Crystal; Space group; Case; Functional; Remark; Result
dysprosium tungsten boride (DyWB4); No. 55; -; HSE06 with spin-orbit coupling where it matters, averaged at 300 K, over all directions; without spin-orbit coupling; HSE06 mean hole effective mass mh* 0.37 m_0
yttrium copper telluride (YCuTe2); No. 10; -; DFT-HSE06; -; "Nv*K* for holes (HSE06) 1.0; HSE06 hole effective mass along the lightest direction 0.21 m_0; maximum effective mass of holes over all directions with the HSE06 hybrid functional 0.44 m_0; smallest HSE06 direct gap between the top two valence bands near the band edge 0.04 eV; assured valence-band Fermi surface complexity factor Nv*K* from HSE06 1.0; assured DOS mass md* for holes from HSE06 0.31 m_0"
Rb2Pb2Te3; Pnma; (011) surface; r2SCAN+rVV10; -; surface formation energy 0.30 J/m2
yttrium zirconium nitride (YZr5N4); No. 12; -; the RPA on formation and cohesion (on r2SCAN's orbitals); from hcp Zr; random-phase-approximation (RPA) formation energy -1.47 eV per atom